Task: estimate the r2SCAN meta-GGA result for Al_i at the Si-terminated core of the 30° Shockley partial of a basal-plane dislocation in C1 Si1 (P6₃mc, no. 186) (4H polytype, Burgers vector 1/3⟨1-100⟩, line along ⟨11-20⟩, glide plane (0001), core structure: glide set, with its core atoms paired along the line, one defect per 12.3 Å of line) (remark: not checked against measurements).
Answer: transition level above the bulk valence band (+3/+1, at the core) 1.40 eV, transition level above the bulk valence band (+1/0, at the core) 1.65 eV, transition level above the bulk valence band (0/-1, at the core) 2.22 eV and transition level above the bulk valence band (+3/+1, in the bulk) 1.76 eV